First-principles data

SrF$_2$(110)/Li$_3$NbO$_4$(110) | r²SCAN+rVV10 | interfacial work of separation 0.812 J/m² | minimum atom–atom distance between film and substrate 1.86 angstrom | interface dipole (ID) -1.61 eV